A Pb dopant on a Li site (site 1 of 2) in monoclinic Li₃HTeO₄ (space group P2₁/m) (1 in 12) was studied in HSE06+D3(BJ) (remark: doubtful: it includes the strain energy of another functional's geometry), where its substitutional energy equals 5.19 eV. Hf substituting for Zr (13-fold site) in Zr6CoIn2 (space group P-62m) (1 in 18) was studied in r2SCAN+SOC, where its substitutional energy equals 0.17 eV. Sb substituting for Ge (8-fold site) in La2ScRh4Ge3 (space group C222) (1 in 9) was studied in PET-OMat-S (machine-learned potential), where its substitutional energy equals -0.23 eV. Within GGA-PBEsol, a Ru dopant on a Hf site (15-fold site) in hexagonal Hf₅Ge₃ (space group P6₃/mcm) (1 in 20) is found to have a substitutional energy of 1.72 eV. An In dopant on a Cd site (site 1 of 2) in rhombohedral Cd₂Zn₂Se₃Te (space group R3m) (1 in 8) was studied in rev-vdW-DF2 (remark: doubtful: it includes the strain energy of another functional's geometry), where its substitutional energy equals 0.72 eV. An In dopant on a Ga site in orthorhombic BaAu₂GaGe (space group Cmme) (1 in 6) was studied in GGA-PBEsol, where its substitutional energy equals 0.14 eV. A Bi dopant on a Si site in cubic Pd₂Si (space group Fm-3m) (1 in 8) was studied in r²SCAN, where its substitutional energy equals 2.36 eV. Within HSE, Hf substituting for Ti (6-fold site) in Ti3Nb3Si4 (space group Amm2) (1 in 9) (remark: doubtful: it includes the strain energy of another functional's geometry) is found to have a substitutional energy of 0.14 eV. Within PET-OMAD-S (machine-learned potential), a Te dopant on a Br site (site 2 of 2) in monoclinic Rb₂TaF₂Br₄ (space group C2/m) (1 in 16) is found to have a substitutional energy of 1.03 eV. Within WC, a Ta dopant on an Y site in AlB2-type YB₂ (1 in 8) is found to have a substitutional energy of -0.70 eV. Sr substituting for Ca in CaFeCoC2 (space group I-4m2) (1 in 5) was studied in MACE-MPA-0 (machine-learned potential), where its substitutional energy equals 0.30 eV. A P dopant on a Se site (site 1 of 4) in monoclinic TiSn₂S₂Se₄ (space group Cm) (1 in 12) was studied in HSE06+D3(BJ) (remark: doubtful: it includes the strain energy of another functional's geometry), where its substitutional energy equals 2.18 eV.